First-principles data

| Crystal | Space group | Method | Computed VBM–CBM gap [eV] |
|---|---|---|---|
| Pb4Bi2O | I4/mmm, No. 139 | DFT (PBEsol) | 0.00 |